{"formula": "Li2PbF6 (lithium hexafluoroplumbate)", "sg": "R3", "case": "Ni_Li defect (site 1 of 2), 1 in 8", "xc": "r2SCAN+rVV10", "remark": "doubtful: the moment doesn't fit the electron count, so bands are partly filled on this k-mesh", "net spin magnetization integrated over the cell [μB]": 2.481, "largest atomic spin magnetic moment [μB]": 1.742}
{"formula": "AgNi3In", "sg": "C2/m", "xc": "TM", "remark": "doubtful: it includes the strain energy of another functional's geometry", "E_form [eV/atom]": 0.06}
{"formula": "Mg4RhCu3", "sg": "P4/mmm", "case": "Fe_Rh defect, 1 in 4", "xc": "r2SCAN+rVV10", "ΔE_sub [eV]": 2.03}
{"formula": "InGeTe3", "sg": "R-3", "xc": "LDA", "remark": "doubtful", "hole effective mass (harmonic mean over directions) [m₀]": 0.309}
{"formula": "V2CdBr6", "sg": "C2/m", "xc": "rVV10", "remark": "not the ground state; doubtful", "hole effective mass (harmonic mean over directions) [m₀]": 4.792}
{"formula": "Ba4SSe3", "sg": "Pmmm", "xc": "HSE", "calculated largest energy gap near the Fermi level [eV]": 2.865, "calculated highest occupied to lowest unoccupied eigenvalue gap [eV]": 2.865}
{"formula": "TaCrGe", "sg": "P-62m", "case": "(10-10)-oriented surface, 11.6 Å film", "xc": "GGA-PBEsol", "average distance from each atom to its closest neighbor [angstrom]": 2.491, "geometric slab thickness excluding atomic radii [angstrom]": 10.17, "minimum atomic pair distance r_min [angstrom]": 2.363}
{"formula": "BaMgPdZn", "sg": "R3m", "xc": "r2SCAN+D3(BJ)", "DOS within ~0.4 eV of E_F [states/eV per atom]": 0.529}